Mg₂AgInS₄ (Fmm2)
functional: r2SCAN
median of the energy distribution of optical transitions: 6.782 eV

W₃TeO₁₂ (R-3)
functional: HSE06
median of the energy distribution of optical transitions: 5.870 eV

lithium niobate-type MgTiO₃
functional: DD-r²SCANH
median of the energy distribution of optical transitions: 9.218 eV

La₃LuW₆O₂₄ (P1)
functional: HSE06
median of the energy distribution of optical transitions: 9.691 eV

K₃Na₃Cd₃Sn₂PbS₁₂ (C2)
functional: HSE06
median of the energy distribution of optical transitions: 6.793 eV

Be₄Si₄SbNAs₆ (P1)
functional: r2SCAN
median of the energy distribution of optical transitions: 4.605 eV
energy of mixing ΔE_mix (reference states: Be₂Si₂NAs₃ and Be₂Si₂SbAs₃, both in space group C2): 74.44 meV per atom

CsK₃H₄S₂Se₂ (P1)
functional: HSE06
median of the energy distribution of optical transitions: 8.845 eV

Sc4Si3GeO14 (R-3m)
functional: OFR2
median of the energy distribution of optical transitions: 8.725 eV